DFT results

Calculations on CaScNi2Si4 (space group Amm2) with r²SCAN yield a spectral position of the reflectivity minimum of 720 nm and a reflectance R(λ$_{dip}$) of 38 %.

Calculations on Hf$_6$N (space group P$\bar{3}$1m) with r²SCAN yield a spectral position of the reflectivity minimum of 620 nm and a reflectance R(λ$_{dip}$) of 49 %.

With r²SCAN, we obtain for YRh2Ga (space group Fm-3m) a spectral position of the reflectivity minimum of 570 nm and a reflectance R(λ$_{dip}$) of 38 %.

With r²SCAN, we obtain for Nb$_3$MoIr$_4$ (space group Pmmm) a spectral position of the reflectivity minimum of 720 nm and a reflectance R(λ$_{dip}$) of 51 %.

With r2SCAN+rVV10, we obtain for Cs3Ag2PbBr9 (space group P-3m1) a spectral position of the reflectivity minimum of 460 nm and a reflectance R(λ$_{dip}$) of 5 %.

Calculations on Pt7InGe2Bi2 (space group I4/mmm) with r²SCAN yield a spectral position of the reflectivity minimum of 650 nm and a reflectance R(λ$_{dip}$) of 59 %.

Calculations on MnRuIrSn (space group F-43m) with r²SCAN yield a spectral position of the reflectivity minimum of 600 nm and a reflectance R(λ$_{dip}$) of 43 %.

With r²SCAN, we obtain for La$_2$Pt$_4$ZnAl$_3$ (space group P$\bar{4}$m2) a spectral position of the reflectivity minimum of 420 nm and a reflectance R(λ$_{dip}$) of 37 %.

Calculations on CaCoSi$_2$ (space group Cmcm) with r²SCAN yield a spectral position of the reflectivity minimum of 480 nm and a reflectance R(λ$_{dip}$) of 37 %.

With r²SCAN, we obtain for MgSc$_4$Se$_5$ (space group I4/m) a spectral position of the reflectivity minimum of 490 nm and a reflectance R(λ$_{dip}$) of 5 %.

With r²SCAN, we obtain for Ti$_8$C$_4$O$_3$N (space group R$\bar{3}$m) a spectral position of the reflectivity minimum of 420 nm and a reflectance R(λ$_{dip}$) of 27 %.

With r2SCAN+rVV10, we obtain for Ga2BiAs (space group P-4m2) a spectral position of the reflectivity minimum of 560 nm and a reflectance R(λ$_{dip}$) of 40 %.